{"compound": "(101)-oriented α-cristobalite SiO2 with a single-silanol surface concentration of 4.9 × 10¹⁴ cm⁻²", "system": "O atom (in C10H10O3Sc; bonded to C and O; accepting an H bond from O; one of 2 alike) of the adsorbed product of the step O-Sc(C5H5)2* + O3 → O-Sc(C5H5)(C5H5O3)* (earlier: ScCp3 binds at O-H and loses Cp as CpH), surface concentration Γ = 0.61 nm⁻²", "method": "PBEsol ΔSCF on r²SCAN+rVV10 geometries", "remark": "not checked against measurements; the product may have lower forms; less sure, as electrons probably drifted into a level that the hole pulls down", "core-level O 1s binding-energy shift (relative to O bonded to O in gaseous O3) [eV]": -3.01}
{"compound": "monoclinic HfO2", "space_group": "#14", "system": "S-La pair (S_O–La_Hf), charge +1, on the O site with 3 Hf at 2.04 to 2.14 Å, atom: O with 2 Hf at 1.98 to 2.12 Å and 1 La at 2.24 Å, 2.2 Å from the defect", "method": "r²SCAN ΔSCF", "remark": "such values missed their lab check", "core-level O 1s binding-energy shift (relative to the same site in the perfect crystal) [eV]": -0.21, "core-level O 1s binding-energy shift (relative to the mean over O's sites in the perfect crystal) [eV]": -0.46, "initial-state part of the O 1s shift (relative to the same site in the perfect crystal) [eV]": -0.16, "final-state (screening) part of the O 1s shift (relative to the same site in the perfect crystal) [eV]": -0.05}
{"compound": "non-crystalline Ga-Zn oxide of metal composition Ga:Zn = 5:1", "system": "O atom (neighbours Ga at 1.82 Å (which has 4 O), Ga at 1.89 Å (5 O), Ga at 1.94 Å (5 O); 3.33 Å from the defect) at interstitial H (charge -1; as H on metal; nearest metals Zn at 1.7 Å, Ga at 1.7 Å, Ga at 2.6 Å, Ga at 2.6 Å and Ga at 3.3 Å)", "method": "HSE06 ΔSCF on r²SCAN geometries", "remark": "not checked against measurements; a learned potential made the glass; usually not the lowest form at this charge; without the cell's charged background, about 0.2 eV higher per unit of positive charge", "core-level O 1s binding-energy shift (relative to its element's mean in the defect-free film) [eV]": -0.46}